B3LYP-D4/C-PCM run on second transition state in the aqueous cleavage of the Si-H bond of Si(SiH3)2F-H (a cluster model of silicon) by water (helped by H3PO4), 3 further explicit waters, etchant at 1 mol/L, associative path; at this point: H transfer finished: silicon–hydrogen separation along the bond to the leaving group = 1.537 Å, abs(ν_imag) = 527 cm-1
ωB97X-D3(BJ) run on the reactant complex of the gas-phase ligand exchange SiH2I2 + AlI3 → SiHI3 + AlHI2, singlet finished: Si-H bond length (bond that breaks during the reaction) = 1.47 Å, Mayer bond order of the Si–H bond broken in the reaction = 0.93, Al-I bond length (bond that breaks during the reaction) = 2.47 Å, Mayer bond order of the Al–I bond broken in the reaction = 1.13, Si–I distance (bond formed in the reaction) = 3.70 Å, Si-I Mayer bond order (bond formed by the reaction) = 0.07
ωB97X-D3(BJ) run on gas-phase ligand exchange between SiH2I2 and TiCl4 to form SiHClI2 and TiHCl3 finished: length of the reacting Si–H bond in the first reactant = 1.48 Å, Mayer bond order of the first reactant's reacting silicon–hydrogen bond = 0.94, q_Hirshfeld(Si) in the first reactant = 0.24 e, internuclear distance of the reacting Ti–Cl bond in the second reactant = 2.16 Å, second-reactant Mayer bond order for the Ti–Cl bond that undergoes reaction = 1.20, Hirshfeld charge of the titanium atom in the second reactant = 0.42 e
B3LYP-D4/C-PCM run on first transition state in the aqueous cleavage of the Si-H bond of Si(CH3)3-H (a cluster model of hydrogen-rich SiC or SiCO) by water, 3 further explicit waters, in pure water, direct path with no adduct; at this point: Si-O forms and Si-H breaks finished: silicon–hydrogen separation along the bond to the leaving group = 2.701 Å, abs(ν_imag) = 286 cm-1, r(Si–O, forming) = 1.815 Å, angle between the forming bond and the leaving-group bond = 175 degrees